PBE run on ZnPtY₂ (#123), (110) facet, 7.5 Å thick finished: work function = 3.38 eV
PBE run on lanthanum carbide, (001) film, around 13 Å in thickness finished: work function = 3.98 eV